We ran rev-vdW-DF2 on the elementary step SiF₂I₂* → SiFI₂* + F* over the silicon-terminated (021) facet of C49-phase TiSi₂ (axis convention a < c < b) (remark: this method missed its lab check; the path may rise further; only an estimate, as no saddle converged) and found that its activation energy (E_a) relative to the adsorbed reactant state is 0.58 eV and its TS energy vs. gas-phase reactant is 0.14 eV.

When a regular O atom near the interface of amorphous Al2O3 on amorphous InGaZnO4 (1.2 Å into the amorphous Al2O3 from interface 1, total charge +1, reaction: O-H → H on another O, sought towards the channel's middle) is calculated with HSE06 + transition-state theory with a kT/h prefactor (remark: one path at one site in one model; not checked against measurements), the log10(k_forward [s⁻¹]), ZPE included, at 125 °C is 11.0 and the log10(k_forward [s⁻¹]), ZPE included, at 400 °C is 12.0.